Simulation summary

Calculations on Ta2NbC3 (space group I4/mmm) with GGA-PBE (remark: without LO-TO splitting) yield a highest phonon wavenumber at q = 0 (without LO–TO splitting) of 613 cm-1.
With GGA-PBEsol, we obtain for lead zirconate titanate 50/50 (space group R3m) (remark: without LO-TO splitting) a highest phonon wavenumber at q = 0 (without LO–TO splitting) of 796 cm-1.
Calculations on RbInZr<sub>2</sub>O<sub>6</sub> (space group I-42m) with GGA-PBE (remark: without LO-TO splitting) yield a highest phonon wavenumber at q = 0 (without LO–TO splitting) of 749 cm-1.
With PET-MAD-S 1.6+D3(BJ) (machine-learned potential), we obtain for LiGaAsCl (space group I2<sub>1</sub>2<sub>1</sub>2<sub>1</sub>) (under biaxial strain of -1% in the (010) plane) (remark: without LO-TO splitting) a highest phonon wavenumber at q = 0 (without LO–TO splitting) of 352 cm-1.
With GFN1-xTB (tight binding), we obtain for a two-dimensional structure of molybdenum(IV) sulfide (-1.5% uniaxial strain along the shortest lattice vector) (remark: without LO-TO splitting) a highest phonon wavenumber at q = 0 (without LO–TO splitting) of 413 cm-1.
Calculations on α-rhodium sesquioxide with GGA-PBE (remark: without LO-TO splitting) yield a highest phonon wavenumber at q = 0 (without LO–TO splitting) of 589 cm-1.
Calculations on PbCdTe<sub>2</sub> (space group R-3m) with revPBE (remark: without LO-TO splitting) yield a highest phonon wavenumber at q = 0 (without LO–TO splitting) of 113 cm-1.
With GGA-PBEsol, we obtain for lanthanum copper oxyselenide (space group P4/nmm) (under biaxial strain of -0.5% in the (110) plane) (remark: without LO-TO splitting) a highest phonon wavenumber at q = 0 (without LO–TO splitting) of 444 cm-1.
Calculations on indium monobromide (space group Cmcm) with LDA (remark: without LO-TO splitting) yield a highest phonon wavenumber at q = 0 (without LO–TO splitting) of 108 cm-1.
With GGA-PBEsol, we obtain for tungsten trisulphide (space group Pm-3m) (+2.4% biaxial strain in (111), no Poisson relaxation) (remark: without LO-TO splitting) a highest phonon wavenumber at q = 0 (without LO–TO splitting) of 331 cm-1.
With MACE-MPA-0 (machine-learned potential), we obtain for Pb<sub>3</sub>SnO (space group Pm-3m) (remark: without LO-TO splitting) a highest phonon wavenumber at q = 0 (without LO–TO splitting) of 85 cm-1.
Calculations on YHg (space group Pm-3m) with r²SCAN (remark: without LO-TO splitting) yield a highest phonon wavenumber at q = 0 (without LO–TO splitting) of 98 cm-1.
Calculations on La2NiTiS6 (space group Fm-3m) with MACE-MPA-0 (machine-learned potential) (remark: without LO-TO splitting) yield a highest phonon wavenumber at q = 0 (without LO–TO splitting) of 391 cm-1.
With LDA, we obtain for NiAs-type manganese(II) selenide (+2% biaxial strain in (0001), no Poisson relaxation) (remark: without LO-TO splitting) a highest phonon wavenumber at q = 0 (without LO–TO splitting) of 193 cm-1.
Calculations on InGaAlP<sub>3</sub> (space group Imm2) (under biaxial strain of +2% in the (001) plane) with GGA-PBE (remark: without LO-TO splitting) yield a highest phonon wavenumber at q = 0 (without LO–TO splitting) of 401 cm-1.
With GGA-PBEsol, we obtain for ferroelectric lithium metatantalate (remark: without LO-TO splitting) a highest phonon wavenumber at q = 0 (without LO–TO splitting) of 907 cm-1.